First-principles data

According to HSE06@PBE, GeSnO4 [Cmmm] has a calculated bandgap energy of 2.8 eV.
At the HSE06@PBE level, Ga2AlP3 [Imm2] shows a calculated bandgap energy of 2.3 eV.
At the PBE0@PBE level, Al2 As1 In1 P2 [P3m1] shows a calculated bandgap energy of 2.7 eV.
According to WC, the (11-20) surface of GaAlAsSb [P3m1] (4.2 Å film) has a calculated bandgap energy of 1.6 eV.
When bulk PtSn (B8_1, P63/mmc) is measured, the band gap is 0 eV (a metal, no gap). At the GGA-PBEsol level, the (11-20) surface of NiAs-type PtSn [P63/mmc] (8.2 Å film) shows a calculated bandgap energy of 0.0 eV.
At the HSE06@PBE level, an isolated sheet of In3 S1 Se2 [Cm] (2 layers) shows a calculated bandgap energy of 1.8 eV.
According to HSE, Bi1 Li4 Nb2 O12 Ta1 [R3] has a calculated bandgap energy of 3.4 eV.
At the GGA-PBE level, the (11-20) Al1 B1 P2 surface [R3m] (8.8 Å film) shows a calculated bandgap energy of 0.4 eV.